First-principles data

When Li2InAlSeS3 (#1) is calculated with r2SCAN meta-GGA, the mean interatomic distance between sulfur and its 4 nearest neighbouring atoms is 2.410 Å.
We ran MACE-MPA-0+D3(BJ) (machine-learned potential) on NaLiSeO4 (#216) and found that its cell volume per atom is 18.5 Å³/atom.
When Sc3RuPt2 (C2/m) is calculated with BEEF-vdW (remark: doubtful: the cells may differ in a second way, such as a distortion that only some of them made, so their differences needn't come from the stated change), the electronic density of states near the Fermi level (within about 0.4 eV) is 0.555 states/eV per atom.
We ran SevenNet-0 (machine-learned potential) on ZnRhIn2 (#123) and found that its cell volume per atom is 18.2 Å³/atom.
We ran GGA-PBEsol on Mg3Nd (Fm-3m) and found that its net magnetization is 0.91 μB per atom.
We ran GGA-PBEsol on CaRh2O6 (#162) and found that its net magnetization is 0.21 μB per atom.
When Ag2HfI6 (R-3) (on the lattice of Na2HfI6) is calculated with GW (G0W0 from PBEsol), the calculated E_g (direct) is 2.709 eV.
We ran MACE-MPA-0 (machine-learned potential) on Hg2Cu3 (#12) and found that its G_H is 20.08 GPa, its Hill Young's modulus E_H is 55.83 GPa, its VRH Poisson's ratio is 0.391, its longitudinal acoustic velocity (polycrystalline average) is 3.025 km s⁻¹, its polycrystalline transverse sound velocity is 1.282 km s⁻¹ and its θ_D^el is 170.9 K.
When RbLi2YCl6 (R-3) (+3.6% shear strain between [0001] and [1-100]) is calculated with r2SCAN meta-GGA, the frequency of the lowest Γ-point optical mode (negative values denote imaginary frequencies) is 42.47 cm-1.
We ran mTASK on SrAl2O4 (#227) and found that its directional harmonic mean hole mass ⟨1/m_h*⟩⁻¹ is 2.082 m0.
We ran r2SCAN meta-GGA on CdCuSb2 (#38) (same cell size and shape as AuCuSb2) and found that its average nearest-neighbor distance is 2.681 Å and its ⟨d⟩ from the Cd site to its 7 NNs is 2.772 Å.
When LuCuO2 (R-3m) (+2% biaxial strain in the (10-10) plane) is calculated with r2SCAN meta-GGA (remark: without LO-TO splitting), the highest phonon wavenumber at q = 0 (without LO–TO splitting) is 657 cm-1.